Calculated properties

Formula; Theory; Remark; Result
gas-phase ligand exchange Ti(N(CH3)2)3Cp + AlH3 → TiH(N(CH3)2)3 + AlH2Cp; PW6B95-D3(BJ)//ωB97X-D3(BJ); not checked against measurements; enthalpy of the singlet transition state for step 1 of 2 relative to the separated reactants at 298 K -1.9 kJ/mol
bimolecular oxidative-addition reaction between RuCl2(CO)2(g) and CH4(g) producing RuH(CH3)Cl2(CO)2(g); ωB97M-V//ωB97X-D3(BJ); "this method missed its lab check on activation energies; a lower saddle may exist"; enthalpy of the singlet transition state for step 2 of 2 relative to the separated reactants at 298 K 129.6 kJ/mol
gas-phase conversion of IrCl(CO)3 to Ir(SiCl3)(CO)3 via silylation by SiHCl3 with release of HCl; PW6B95-D3(BJ)//ωB97X-D3(BJ); not checked against measurements; enthalpy of the singlet transition state for step 1 of 2 relative to the separated reactants at 298 K 45.9 kJ/mol
gas-phase addition Mo((CH3)3CN)2Cl2 + BH3 → MoH(BH2NC(CH3)3)((CH3)3CN)Cl2; PBE0-D3(BJ)//ωB97X-D3(BJ); not checked against measurements; enthalpy of the singlet transition state for step 2 of 2 relative to the separated reactants at 298 K -98.0 kJ/mol